Simulation summary

1. amorphous mixed oxide of indium, gallium and zinc in the atomic proportions 3:1:2, O atom (bonded to 1 In, 1 Ga and 1 Zn; 3.92 Å from the defect) at an O vacancy with one H 4.4 Å away (charge -1; as H on metal; the missing O was bonded to 3 In; the metals nearest to the vacant site are In at 1.5 Å, In at 2.2 Å, Ga at 2.5 Å, In at 2.7 Å and In at 3.5 Å): HSE06 on r2SCAN geometries (remark: such values missed their lab check; a learned potential made the glass; it may ionize in a larger cell; metals trap two of the electrons, and in HSE06 such forms are almost never as stable as charge +1; includes a lasting rearrangement of the glass) quadrupole coupling C_Q of ¹⁷O 5.42 MHz
2. amorphous indium-zinc oxide (1:2 In:Zn), Zn atom (bonded to 4 O; to 5 O without the defect; 3.71 Å from the defect) at an O vacancy holding one H (charge +1; as H on metal; the missing O was bonded to 2 In and 2 Zn; nearest metals Zn at 1.9 Å, In at 2.0 Å, Zn at 2.3 Å, In at 2.4 Å and Zn at 3.3 Å): LAK on r2SCAN geometries (remark: such values missed their lab check; a learned potential made the glass) quadrupole coupling C_Q of ⁶⁷Zn 14.5 MHz
3. interstitial C near the interface of Al2O3 on 4H-SiC(0001), 3.1 Å into the amorphous Al2O3 from interface 1, the Si face, (0001), of 4H-SiC against Al2O3, bonded to 1 Al + 2 O at charge +2, bonded to 4 Al at charge -4: TASK (remark: one site in one model; a metastable level in HSE06; includes a wider rearrangement of the stack; its depth differs with its charge; the same calculation in HSE06 missed its lab check) transition level above valence band of 4H-SiC (-1/-2) 1.57 eV
4. amorphous In-Ga-Zn oxide (In:Ga:Zn = 1:1:2), H atom (neighbours Ga at 1.79 Å (which has 3 O), In at 1.92 Å (4 O); nearest O at 2.75 and 2.82 Å) at an O vacancy holding one H (charge 0; as H on metal; the missing O was bonded to 1 In, 1 Ga and 1 Zn; nearest metals In at 2.0 Å, Zn at 2.2 Å, Ga at 2.4 Å, Zn at 3.1 Å and Zn at 3.2 Å): LAK on r2SCAN geometries (remark: a learned potential made the glass; it may ionize in a larger cell; this form is never the stable one in HSE06) net s spin on the atom (in its PAW sphere) 0.000 electrons
5. amorphous gallium-zinc oxide (2:1 Ga:Zn), O atom (bonded to 2 Ga and 1 Zn; 2.60 Å from the defect) at an O vacancy holding two H (charge 0; as two H on metals; the missing O was bonded to 2 Ga and 2 Zn; nearest metals Zn at 1.7 Å, Ga at 2.0 Å, Ga at 2.2 Å, Zn at 2.4 Å and Zn at 3.5 Å): DFT-r2SCAN (remark: not checked against measurements; a learned potential made the glass; with the core hole its sign may differ) initial-state O 1s binding-energy shift (relative to its element's mean in the defect-free film) -0.15 eV, initial-state O 1s binding-energy shift (relative to the same atom without the defect) -0.14 eV
6. RuH2(PF3)4(ads) → RuH(PF3)4(ads) + H(ads) on Ru(0001) at a CO precoverage of 5.7 nm⁻², 1.59 nm² cell: r2SCAN+rVV10//rev-vdW-DF2 (remark: the same calculation in rev-vdW-DF2 missed its lab check on clean surfaces' barriers; it may split as it lands) activation barrier from the adsorbed reactant 0.13 eV
7. clean Co(0001), surface Co atom (bonded to 9 Co, and to 2 C of the adsorbate; 0.1 Å above the adsorbate-free surface's top heavy atom; one of 2 alike) beside intact adsorbed Pt(MeCp)Me3, coverage 1.19 per nm²: PBEsol ΔSCF on r2SCAN+rVV10 geometries (remark: its lab check passed, but had no case like this; its calibration, in a metal, may not carry over; at best metastable, as a reacted form is lower; about the mean of a spin-split line) core-level Co 2p3/2 binding energy (from the Fermi level, calibrated to one measured line) 778.19 eV
8. Ga3AlP4 in P-43m, No. 215, point defect As(Ga), an ordered alloy, with the pure elements as reservoirs: r2SCAN with HSE06 band edges (remark: not checked against measurements) formation energy with Fermi level in mid gap 2.82 eV, most stable charge with Fermi level in mid gap 1 e
9. clean Mo(110), F atom (bonded to Ta, and to Mo of the surface; one of 3 alike) of intact adsorbed TaF5, coverage 0.89 per nm²: r2SCAN on r2SCAN+rVV10 geometries (remark: partly dissociated, with a bond stretched by over 18%) Bader charge of F (ground state) -0.71 e, Bader charge of F (with the core hole, counting its charge) -0.04 e, adsorbate's gain of Bader electrons with the core hole (which overstates the charge transfer) 0.63, range of the initial-state F 1s shifts over the like atoms (highest less lowest) 0.31 eV
10. Ga2O3 in the amorphous state, O atom (bonded to 3 Ga; 1.44 Å from the defect) at an O vacancy (charge 0; the missing O was bonded to 4 Ga; nearest metals Ga at 2.0 Å, Ga at 2.1 Å, Ga at 2.3 Å, Ga at 2.3 Å and Ga at 3.1 Å): DFT-r2SCAN (remark: not checked against measurements; a learned potential made the glass; with the core hole its sign may differ) initial-state O 1s binding-energy shift (relative to its element's mean in the defect-free film) -0.47 eV, initial-state O 1s binding-energy shift (relative to the same atom without the defect) -0.75 eV
11. SiHCl3 on the CH3O-modified NbSi2(10-12) slab (silicon termination, initial CH3O surface density 3.9 per nm²), 1.53 nm² cell: r2SCAN+rVV10//rev-vdW-DF2 (remark: the same calculation in rev-vdW-DF2 missed its lab check on clean surfaces; it may split as it lands) adsorption energy (negative if bound) -0.54 eV
12. S at the site of a nitrogen dangling bond with three Ga neighbours, near the interface of SiO2 grown on the polar faces of Al0.25Ga0.75N, 1.1 Å into the Al0.25Ga0.75N from interface 2, the N face, (000-1), of Al0.25Ga0.75N against SiO2: TASK (remark: one site in one model; a metastable level in HSE06; the defect moves or rebonds away from this site; the same calculation in HSE06 missed its lab check) transition level above valence band of Al0.25Ga0.75N (+2/+1) 1.00 eV
13. RuSi in Pm-3m, No. 221, Cr diffusion via vacancies, on Ru's site, paired with a vacancy of Ru, rich limits set by the pure elements or spontaneous vacancies, ignoring other compounds: PBEsol on r2SCAN geometries (remark: the same calculation in r2SCAN missed its lab check; may not be converged with the cell's size; an upper bound; sensitive to the numerical settings; diffusion in real samples may be far faster) activation energy of diffusion with equilibrium vacancies (Ru-rich) 5.29 eV, activation energy of diffusion with equilibrium vacancies (Si-rich) 4.37 eV
14. reaction Ni(CH2CHCH2)(Cp)* → Ni(Cp)* + CH2CHCH2* on Ni/Si-terminated NiSi(111) precovered with 4.3 I per nm², 1.16 nm² cell: rev-vdW-DF2 (remark: the layer rearranges into a higher form than its reference, and a lower one may exist) Ni-C distance in the transition state (breaking bond) 2.52 Å, magnitude of the transition state's imaginary frequency (rigid slab) 68 cm-1, net Bader charge on the adsorbate in the transition state -0.35 e, zero-point correction to the forward barrier -0.04 eV
15. m-ZrO2, Ca(Zr)–Ta(Zr), charge -1, atom: O with 1 Ta at 1.86 Å, 1 Zr at 2.16 Å and 1 Ca at 2.26 Å, 1.9 Å from the defect: PBEsol ΔSCF on r2SCAN geometries (remark: such values missed their lab check) core-level O 1s binding-energy shift (relative to the same site in the perfect crystal) 0.06 eV, core-level O 1s binding-energy shift (relative to the mean over O's sites in the perfect crystal) -0.17 eV
16. reaction Al(EtCp)Cl2* → AlCl2* + (EtCp)* on Al/Ir-terminated IrAl(110): r2SCAN+rVV10//rev-vdW-DF2 (remark: the same calculation in rev-vdW-DF2 missed its lab check; an adsorbate's ring lies on the surface, and has nearly left its metal) activation barrier from the adsorbed reactant 0.77 eV
17. WSi2 in I4/mmm, No. 139, point defect N(i), under 1 bar of N2, if no compound forms: PBEsol on rescaled r2SCAN geometries (remark: not checked against measurements) log10 of the solubility in N atoms per host atom (100 °C) -41.4, log10 of the solubility in N atoms per host atom (400 °C) -25.0, log10 of the solubility in N atoms per host atom (800 °C) -17.4
18. hydrogen-passivated (2×1) reconstruction of the germanium (001) surface, outside the reaction site, reaction SiCl3* + H* → SiCl2* + HCl(g) (elimination from an adsorbed fragment; the group's Cl leaves with the other site's H, and its Si atom bonds to that site) at neighbouring atoms of two dimers in one row (Ge-SiCl3 and Ge-H), 2.56 nm² cell: transition-state theory on r2SCAN+rVV10 (remark: not checked against measurements) log10 of the rate constant of crossing the barrier in s⁻¹ (300 °C) -10.5, log10 of the rate constant of crossing the barrier in s⁻¹ (400 °C) -6.9, log10 of the rate constant of crossing the barrier in s⁻¹ (500 °C) -4.2
19. copper substituting for gallium near the interface of amorphous Al2O3 on amorphous InGa3Zn2O8, 0.4 Å into the amorphous InGa3Zn2O8 from interface 1, at a site bonded to 4 O: DFT-HSE06 (remark: one site in one model; a metastable level) transition level above valence band of amorphous InGa3Zn2O8 (0/-1) 1.29 eV, transition level below conduction band of amorphous InGa3Zn2O8 (0/-1) 1.58 eV, transition level above valence band of amorphous Al2O3 (0/-1) 1.03 eV, transition level below conduction band of amorphous Al2O3 (0/-1) 4.41 eV
20. gas-phase abstraction from the aluminum complex Al(N(CH3)2)3 by NH2, yielding Al(CH3NCH2)(N(CH3)2)2 and NH3: PBE0-D3(BJ)//ωB97X-D3(BJ) (remark: the same calculation in ωB97M-V missed its lab check on activation energies; the saddle lies below the separated products) activation enthalpy at 298 K (from separated reactants, doublet path) -122.3 kJ/mol
21. single Cd atom on freestanding 1T-SnS2 monolayer with one S vacancy in the top S layer: HSE06+rVV10 on r2SCAN+rVV10 geometries (remark: not checked against measurements; may not be converged; a lower state that displaces an atom of the sheet isn't counted) barrier to pass through the sheet from its deepest site 1.62 eV
22. defect complex of an oxygen vacancy and an added nitrogen atom near the a-HfO2/a-InGaZn4O7 heterointerface, 0.9 Å into the amorphous InGaZn4O7 from interface 2: DFT-r2SCAN (remark: one site in one model; the glass itself may hold the carrier; the defect moves or rebonds away from this site; includes a wider rearrangement of the stack; the same calculation in HSE06 missed its lab check) transition level above valence band of amorphous InGaZn4O7 (+5/+4) 0.49 eV
23. Mg at the Σ5 (310)[001] symmetric tilt grain boundary in fcc Ir, substituting for Ir, 1.07 solute atoms per nm²: PBEsol + Landauer transport (remark: the same calculation in r2SCAN missed its lab check on pure metals' clean boundaries; may not be converged) specific resistance added to the clean boundary's -0.028 fΩ m², specific resistance 0.756 fΩ m², mean electron reflection probability 60.9 %, Landauer conductance per area 0.8050 ×10¹⁵ S/m²
24. Ti2AlN in P63/mmc, No. 194, one B atom captured by the Ti monovacancy, B next to 4 Al and 5 Ti, one Al atom moved from its own site to a site of Ti: DFT-r2SCAN (remark: rough, from a coarse k-mesh) relaxation volume -7.9 Å³